r²SCAN-D4/SMD//B3LYP-D4 predicts that rupture of the Si–O linkage of Si(OH)F₂-OSiH₃ (a molecular model of SiO₂) in water on attack by HO₂⁻ (whose O–O linkage stays intact) (3 further explicit waters, etchant at 1 mol/L, associative path) (remark: this method missed its lab check) has a Gibbs energy of the reactant complex relative to the separated reactants (25 °C) of -38.5 kJ/mol, a Gibbs energy of the first transition state relative to the separated reactants (Si-O forms, 25 °C) of 4.4 kJ/mol, a Gibbs energy of the first intermediate relative to the separated reactants (adduct, 25 °C) of -37.7 kJ/mol, a Gibbs energy of the second transition state relative to the separated reactants (Si-O forms, 25 °C) of -5.3 kJ/mol, a Gibbs energy of the second intermediate relative to the separated reactants (adduct, 25 °C) of -8.5 kJ/mol and a Gibbs energy of the third transition state relative to the separated reactants (2 H transfers, 25 °C) of 22.0 kJ/mol.
HSE06 ΔSCF on r²SCAN+rVV10 geometries predicts that a C atom (in C6H20Hf2N3O3; bonded to 3 H and N; one of 6 alike) of the adsorbed product of the step Hf-O-H* + Hf(NMe2)4 → Hf-O-Hf(NMe2)3* + HNMe2 (earlier: HfCl4 binds at O-H and loses Cl as HCl, then H2O replaces the grafted group's Cl with OH, releasing HCl (three times)) on SiO₂(101) (α-cristobalite, single SiOH: 4.9 nm⁻²) (coverage 0.61 per nm²) (remark: not checked against measurements; the product may have lower forms) has a core-level C 1s binding-energy shift (relative to C bonded to 3 H and N in gaseous Hf(NMe2)4) of -0.25 eV.
r²SCAN ΔSCF on r²SCAN+rVV10 geometries gives an S atom (in CH3S; bonded to C, and to Si of the surface) of reacted MeSH (split into CH3S (on Si) and H (on Si)) on clean Si(100)-p(2×2) with buckled dimers (coverage 0.85 per nm²) (remark: its lab check passed, but had no case like this; other products may be lower) a core-level S 2p3/2 binding energy (from the vacuum level of the adsorbate-free surface, calibrated to one measured line) of 167.28 eV.
PBE0-D3(BJ)/SMD//B3LYP-D4 with no outer waters predicts that the formation of [Al(C₃H₇NO₂)(OH)(H₂O)₄]²⁺ from [Al(H₂O)₆]³⁺ and C₃H₆NO₂⁻ in aqueous solution with release of H₂O (ligand, in any protonation state: β-alaninate) (remark: the same calculation in ωB97M-V/SMD missed its lab check; the method's mean absolute error on like measurements is 8.8 log units) has a log10 of the binding constant at 25 °C of 22.9.
HSE06-D3(BJ) on r²SCAN+rVV10 geometries predicts that a bilayer of WSSe (Se-W-S from the bottom) on MoSSe (S-Mo-Se from the bottom) in AbA CbC stacking (sites lettered from the bottom, anions in capitals, strained to a common lattice) (remark: not checked against measurements; sensitive to the layer spacing, which this method didn't relax) has an energy relative to AbA BaB stacking of 41.33 meV per unit cell.
PBEsol + transition-state theory with r²SCAN vibrations predicts that the W adatom on the bcc W(310) surface (ideal cut) (remark: the same calculation in r2SCAN missed its lab check) has a log10 of the defect's own diffusion coefficient in cm²/s at 300 °C (across [001]) of -27.1, a log10 of the surface mass-transport diffusivity δD in cm³/s at 100 °C (across [001]) of -52.6, a log10 of the surface mass-transport diffusivity δD in cm³/s at 300 °C (across [001]) of -37.3 and a log10 of the surface mass-transport diffusivity δD in cm³/s at 400 °C (across [001]) of -33.1.
HSE06 ΔSCF on r²SCAN+rVV10 geometries gives a surface Al atom (bonded to F and 3 O; 1.6 Å below the adsorbate-free surface's top heavy atom) beside intact adsorbed HBr on amorphous Al2O3 with 7.2 F per nm² (coverage 0.90 per nm²) (remark: its lab check passed, but had no case like this; one small patch, and a learned potential made the glass; the surface is metastable, as it has a lower form; its calibration, in a metal, may not carry over; a bond of the surface opens) a core-level Al 2p3/2 binding energy (from the vacuum level of the adsorbate-free surface, calibrated to one measured line) of 81.04 eV.
ωB97M-V//ωB97X-D3(BJ) predicts that the gas-phase electron-impact dissociative ionization e + RhOF₂ → RhF₂⁺ + O + 2e (remark: not checked against measurements; unsure, as CCSD(T) disagrees) has a thermochemical threshold energy at 0 K of 13.57 eV.
B3LYP-D4/C-PCM gives the fourth intermediate in the aqueous cleavage of the Si-N bond of Si(NH2)2F-NHSiH3 (a cluster model of silicon nitride) by H3PO4 (4 further explicit waters, etchant at 1 mol/L, associative path; at this point: adduct) a Si-N distance (bond to the leaving group) of 1.814 Å.
rev-vdW-DF2 with HSE06 band edges predicts that Mgᵢ in wurtzite gallium(III) nitride (with the pure elements as reservoirs) (remark: a lower state may be missing; not checked against measurements) has a formation energy with Fermi level in mid gap of 2.36 eV and a most stable charge with Fermi level in mid gap of 2 e.
r2SCAN meta-GGA predicts that an O atom (bonded to 1 In, 1 Ga and 1 Zn; 3.23 Å from the defect) at an O vacancy holding one H (charge +1; as H on metal; the missing O was bonded to 2 In and 2 Zn; nearest metals In at 2.0 Å, Zn at 2.2 Å, In at 2.2 Å, Zn at 2.3 Å and Ga at 3.4 Å) in amorphous InGaZnO4 of low density (5.24 g/cm³) (remark: such values missed their lab check; a learned potential made the glass; the sign means little, as η is near 1) has a quadrupole coupling C_Q of ¹⁷O of 2.87 MHz and a field-gradient asymmetry η of 0.97.
HSE06-D3(BJ)//r²SCAN+rVV10 predicts that the reaction H2Se(g) → SeH* + H* (dissociative adsorption) at two bonded surface atoms (bare Ge and bare Ge) on H-terminated Ge(110) except at the reaction site (1.36 nm² cell) (remark: r2SCAN+rVV10 missed its lab check on barriers) has an activation barrier (from the adsorbed state) of 0.28 eV, a transition-state energy (relative to the separated reactants) of -0.58 eV and a reverse barrier of 1.58 eV.
transition-state theory on HSE06-D3(BJ)//r²SCAN+rVV10 predicts that the reaction N-H* + HfCl4 → N-HfCl3* + HCl at a full inhibitor layer of butanoic acid (bound by nPrCOOH + NH2* → C4H7O2* + NH3; 4.3 per nm²) on amorphous Si3N4 with 4.3 NH2 and 4.3 NH per nm² (1.16 nm² cell, gas at 10 Pa) (remark: not checked against measurements; from a constrained structure, not a true saddle; its edge-sharing tetrahedra may be unusually reactive; one patch of a glass that a learned potential made; the slab has a lower form; the true top may be higher; with estimated vibrations) has a log10 of the net rate per site in s⁻¹, ignoring competing reactions (150 °C) of -4.5, a log10 of the net rate per site in s⁻¹, ignoring competing reactions (250 °C) of -3.0 and a log10 of the net rate per site in s⁻¹, ignoring competing reactions (350 °C) of -2.8.
RPBE//rev-vdW-DF2 gives the elementary step SiClI₂* + * → SiClI* + I* on TaSi₂(101̄2) with Si termination an activation barrier from the adsorbed reactant of 0.11 eV.
scalar-relativistic LDA gives a single gas-phase pair of neutral N and Sc atoms (lowest electronic state found, spin-unrestricted) (remark: unlike r2SCAN's) a net number of unpaired spins (0.4 Å apart) of 2 and a net number of unpaired spins (0.45 Å apart) of 2.
a collision-limit estimate on CCSD(T)//PBE0-D3(BJ) predicts that the gas-phase reaction NbF4I → NbF4 + I (remark: not checked against measurements) has a log10 of an upper bound on the high-pressure rate constant in s⁻¹ (200 °C) of -5.9, a log10 of an upper bound on the high-pressure rate constant in s⁻¹ (300 °C) of -2.0 and a log10 of an upper bound on the high-pressure rate constant in s⁻¹ (400 °C) of 0.8.
PBE0-D3(BJ) on r²SCAN+rVV10 geometries gives the reaction Si-O + HCl → Si-Cl + H-O of one molecule with one Si-O bond in amorphous organosilicate dielectric (SiCOH) averaging 0.33 methyl groups per silicon atom (simulated as Si₃₀C₁₀O₅₅H₃₀) (mean over 3 typical bonds) (remark: the same calculation in r2SCAN+rVV10 missed its lab check on reaction energies; the glass is a bond-switching model) a reaction energy (from the free gas and the empty glass, negative if favourable) of 0.94 eV.
HSE06 (relaxed in HSE06) predicts that oxygen vacancy (V_O) in amorphous indium gallium zinc oxide with In:Ga:Zn = 1:2:1 (171-atom sample no. 8, Fermi level at the conduction band minimum, against ½O2) (remark: a learned potential made the glass; not checked against measurements) has a formation energy at the most stable site (charge 0) of 2.50 eV.
PBE0-D3(BJ) gives gaseous SnH2 a Sn-H distance (centre to ligand) of 1.774 Å, an intrinsic atomic orbital charge on the central Sn of 0.32 e and a Bader charge on the central Sn of 0.84 e.
B2GP-PLYP-D3(BJ)//ωB97X-D3(BJ) gives the gas-phase dissociative ionization e⁻ + MoCpCl(CO)2 → MoCpCl(CO) + CO⁺ + 2 e⁻ (remark: not checked against measurements; a ground state's spin is unsure) a thermochemical threshold energy at 0 K of 15.81 eV.
rev-vdW-DF2//r²SCAN+rVV10 gives the reaction C4H9S* → C4H8 + S* + H* at a full inhibitor layer of butanethiol (bound by BuSH + OH* → C4H9S* + H2O; 3.3 per nm²) on amorphous HfO2 with 6.7 OH per nm² (1.19 nm² cell) (remark: r2SCAN+rVV10 missed its lab check on layers' densities and losses; one patch of a glass that a learned potential made) an activation barrier of 2.03 eV, a reaction energy (to the adsorbed products) of 1.10 eV, a reaction energy (to the separated products) of 1.78 eV and a desorption energy of the gaseous product of 0.68 eV.
r2SCAN meta-GGA predicts that t-ZrO₂ (P42/nmc) (clamped to the polar phase's (111) plane at -1% biaxial strain, in its own lowest orientation) (remark: the same calculation in r2SCAN+rVV10 missed its lab check) has an energy relative to the polar Pca21 film of 26.2 meV per formula unit.
LAK on r²SCAN geometries gives an O atom (bonded to 3 Ga; 2.53 Å from the defect) at an O vacancy holding one H (charge -1; as H on metal; the missing O was bonded to 2 Ga and 1 Zn; nearest metals Zn at 1.9 Å, Ga at 2.0 Å, Ga at 2.7 Å, Ga at 3.2 Å and In at 3.4 Å) in amorphous indium gallium zinc oxide with an atomic ratio of In:Ga:Zn = 1:3:2 (remark: such values missed their lab check; a learned potential made the glass; metals trap two of the electrons, and in HSE06 such forms are almost never as stable as charge +1) a quadrupole coupling C_Q of ¹⁷O of 5.87 MHz.
r2SCAN meta-GGA predicts that an O atom (bonded to 3 Ga; 2.97 Å from the defect) at interstitial H (charge -1; as a hydroxyl; nearest metals Ga at 2.3 Å, Ga at 2.5 Å, Ga at 2.6 Å, Ga at 2.9 Å and Ga at 3.2 Å) in amorphous-phase Ga₂O₃ (remark: such values missed their lab check; a learned potential made the glass; metals trap two of the electrons, and in HSE06 such forms are almost never as stable as charge +1; includes a lasting rearrangement of the glass; the sign means little, as η is near 1) has a quadrupole coupling C_Q of ¹⁷O of -5.05 MHz and a field-gradient asymmetry η of 0.94.